Simulation summary

r2SCAN+rVV10 on r2SCAN geometries gives (110) cleavage with Al replacing Ni atoms at the fracture plane in NiAl (space group Pm3̄m) (1 Al per 4 primitive cells of the plane (2.16 nm⁻²), neutral simulation cell, cut across the 2.02 Å gap between planes, mixed Ni/Al outer layer on both faces) (remark: not checked against measurements) a change in the relaxed work of separation per Al atom (its segregation energy from the crystal to the new surface, negative if it embrittles) of -1.30 eV, a relative change in the relaxed work of separation (from the pure crystal's) of -11.1 % and a relaxed work of separation (both faces together) of 3.58 J/m².